Simulation summary

Crystal & Method & Remark & ΔE_r (each adsorbed species calculated separately) [eV] \\
\hline
CHC(C)CC(a) → CCCC(a) + CH(a), RuAl(110), Al/Ru termination & optB88-vdW//rev-vdW-DF2 & not checked against measurements & -0.85 \\